LDA predicts that spinel CdGa2O4 (Fd-3m) has an electron effective mass m* of 0.17 m_e.

GGA-PBEsol predicts that HfZrSi2O8 (I-4m2, no. 119) (remark: doubtful) has an electron effective mass m* of 1.88 m_e.

GGA-PBEsol predicts that CrF2 (P21/c) (+2.25% uniaxial strain along [100], other dimensions held) has an electron effective mass m* of 2.53 m_e.

optB88-vdW gives TiSi3O8 (P3m1, no. 156) (remark: doubtful) an electron effective mass m* of 4.59 m_e.

GGA-PBE predicts that Ca2ZrPbO6 (P4/mmm, no. 123) has an electron effective mass m* of 0.32 m_e.

GGA-PBE predicts that HfSi3O8 (P2) (+0.75% biaxial strain in the (001) plane) has an electron effective mass m* of 0.50 m_e.

GGA-PBEsol gives MgTa2O6 (P42/mnm) (+0.8% uniaxial strain along [001]) (remark: doubtful: the k-points may have missed a band edge, or a crossing of bands) an electron effective mass m* of 1.33 m_e.

r²SCAN gives beta-zirconium nitride chloride (-4.5% (0001) biaxial strain, out-of-plane dimension fixed) an electron effective mass m* of 0.70 m_e.

GGA-PBEsol predicts that Nb2S5 (Pmmn) (remark: doubtful) has an electron effective mass m* of 0.58 m_e.

PBE+D3(BJ) predicts that CuSbCl4 (P2/m) has an electron effective mass m* of 0.78 m_e.

GGA-PBE gives K6IrCrF12 (R-3m, no. 166) an electron effective mass m* of 2.77 m_e.

GGA-PBE predicts that CuInW2O8 (P2, no. 3) (ε = +2% along [001], all other strain components zero) (remark: doubtful) has an electron effective mass m* of 2.00 m_e.

GGA-PBE predicts that LiNbO3-type lithium tantalate (+3.6% (0001) biaxial strain, out-of-plane dimension fixed) has an electron effective mass m* of 1.04 m_e.

GGA-PBE predicts that ordered In0.5Al0.5N (Pmn2_1, no. 31) has an electron effective mass m* of 0.17 m_e.

r²SCAN gives Sc2Cd3SnO8 (Cm) (+3% uniaxial strain along [001], other dimensions held) an electron effective mass m* of 0.32 m_e.

GGA-PBEsol predicts that InGaSSe (R3m) has an electron effective mass m* of 0.11 m_e.